Calculated properties

| formula | space group | system | theory | remark | result |
|---|---|---|---|---|---|
| PdNiCu2 | R-3m, rhombohedral | (11-20) facet, film thickness 3.9 Å | HSE06 | - | near-Fermi-level density of states (DOS, window half-width ≈ 0.2 eV) 0.286 states/eV per atom; spin polarization near the Fermi level 12.27 %; maximum local spin moment 0.927 Bohr magnetons |
| Ca4YIn5 | P4/mmm, tetragonal | (1 1 0) facet, film thickness 10.7 Å | LDA | doubtful | near-Fermi-level density of states (DOS, window half-width ≈ 0.2 eV) 0.702 states/eV per atom |